Calculated properties

compound; case; method; remark; result
amorphous SiOCN with 11 at.% H (Si40O40N18C10H14 model); reaction Si-C + HCl → Si-Cl + H-C of one molecule with one Si-C bond, at one 1.88 Å bond picked as typical, with the attacked Si bonded to 2 O, 1 N and 1 C, and the leaving C to 4 Si at angles of 105°, 111° and 122° to the bond, in the product; r2SCAN+rVV10; the glass is a bond-switching model; "Bader effective charge of the Si being attacked 3.11 e; Bader effective charge of the departing C atom -2.13 e; QTAIM charge of the molecule's Cl atom -0.74 e; transferred-H Bader charge 0.07 e"
Si40C44H60 model of a-SiC:H at 42 at% H; reaction Si-H + H2S → Si-SH + H2 of one molecule with one Si-H bond, at one 1.48 Å bond picked as typical, with the attacked Si bonded to 1 H, 1 C and 2 Si, and the leaving H to 1 Si, in the product; r2SCAN+rVV10; the glass is a bond-switching model; "Bader effective charge of the Si being attacked 0.97 e; QTAIM charge of the molecule's S atom -0.67 e"